crystal & system & functional & remark & core-level Cu 2p3/2 binding energy (from the Fermi level, calibrated to one measured line) [eV] & core-level Cu 2p3/2 binding-energy shift (relative to the substrate's own line) [eV] \\
\hline
clean Cu(111) & surface Cu atom (bonded to 9 Cu, and to N of the adsorbate; 0.2 Å above the adsorbate-free surface's top heavy atom) beside intact adsorbed SiMe3(NH2), adsorbed at an areal density of 1.14/nm² & RPBE ΔSCF on r2SCAN+rVV10 geometries & its lab check passed, but had no case like this & 932.50 & -0.31 \\